DFT results

| Formula | Space group | System | Functional | Calculated energy band gap [eV] |
|---|---|---|---|---|
| tetragonal Rb6Au4BrCl | I4/mmm | in the unit cell of Cs6Au4BrCl | HSE06 | 1.5 |
| LuCuO2 | R-3m | - | r²SCAN+D3(BJ)-ATM | 2.8 |